formula  symmetry  system  method  remark  result  observed
Pt2Al  Pmma  r2SCAN structure, axes b < c < a  HSE06  -  average Fermi velocity 4.54 ×10⁵ m/s  -
antiparallel PtSe2/HfS2 heterobilayer with AbC AcB stacking (PtSe2 on top)  -  sites lettered from the bottom, anions in capitals, strained to a common lattice  rev-vdW-DF2  not checked against measurements; sensitive to the choice of valence shells  interlayer spacing d (between the facing atomic planes) 3.024 Å  -
an isolated pair of neutral Pd and Cs atoms  -  lowest electronic state found, positive if the Cs end is positive  scalar-relativistic r2SCAN  -  dipole moment at R = 0.35 Å -1.41 D; dipole moment at R = 0.4 Å -1.35 D; dipole moment at R = 0.45 Å -0.34 D; dipole moment at R = 0.5 Å 0.96 D; dipole moment at R = 0.6 Å -1.49 D; dipole moment at R = 0.7 Å 2.54 D  -
3C-SiC  F-43m  Al on C's site  r2SCAN with HSE06 band edges  this method missed its lab check  trap level Et − Ev (0/+1) 1.49 eV; trap depth Ec − Et (0/+1) 0.74 eV; trap level Et − Ev (-1/0) 1.96 eV; trap depth Ec − Et (-1/0) 0.27 eV  SiC (3C, F-43m): defect level above the valence band = 200 meV (for Al, acceptor, approximate value, Hall effect), defect level above the valence band = 269 meV (for Al, acceptor)
freestanding (101)-oriented Hf0.5Zr0.5O2 thin film 8 cation layers thick, cut from the ferroelectric orthorhombic Pca2_1 phase  -  polar axis c, Hf and Zr in alternate planes, with 1 H2O taken up on each face per 37 Å² cell  r2SCAN+rVV10  not checked against measurements; it may have no barrier to the lower form; only metastable  layer-resolved ECoN, cation layer 1 from the positive (P+) polar surface 5.8; layer-resolved ECoN, cation layer 2 from the positive (P+) polar surface 6.3; layer-resolved ECoN, cation layer 3 from the positive (P+) polar surface 6.6; layer-resolved ECoN, cation layer 4 from the positive (P+) polar surface 6.5; layer-resolved ECoN, cation layer 5 from the positive (P+) polar surface 6.3; layer-resolved ECoN, cation layer 6 from the positive (P+) polar surface 6.5  -
gaseous Si(NiPr2)  -  name: (diisopropylamido)silicon  ωB97M-V without VV10//ωB97X-D3(BJ)  -  dipole moment μ 2.35 D  -
dissociation of adsorbed RhCl(PF3)2 to adsorbed RhCl(PF3) and PF3 on the Rh(111) surface with CH3 preadsorbed at a coverage of 6.4 nm⁻²  -  1.57 nm² cell  optB88-vdW//rev-vdW-DF2  the same calculation in rev-vdW-DF2 missed its lab check on clean surfaces' barriers; the barrier may be too high, as the path starts above the reactants' lowest state  reaction barrier measured from the adsorbed reactant 0.90 eV; ETS relative to the gas-phase reactant -2.23 eV; ΔETS relative to the clean surface (gas-phase reference for both) 1.04 eV  -
OH-covered Cu2O(100) (5.6 bridging OH per nm²), a model for native Cu oxide  -  reaction C3H9OSi* + H2 → C3H10OSi + H* at a full inhibitor layer of (dimethylamino)trimethylsilane (bound by SiMe3(NMe2) + H* → SiC3H9* + C2H7N; 2.8 per nm²), 1.43 nm² cell, gas at 10 Pa  transition-state theory on optB88-vdW//r2SCAN+rVV10  r2SCAN+rVV10 missed its lab check on layers' densities and losses; a higher saddle may lie on the way  log10 of the site-normalised net rate (s⁻¹) at 150 °C, parallel reactions not considered -8.2; log10 of the site-normalised net rate (s⁻¹) at 250 °C, parallel reactions not considered -6.0; log10 of the site-normalised net rate (s⁻¹) at 350 °C, parallel reactions not considered -4.6; log10 of the site-normalised net rate (s⁻¹) at 450 °C, parallel reactions not considered -3.5  -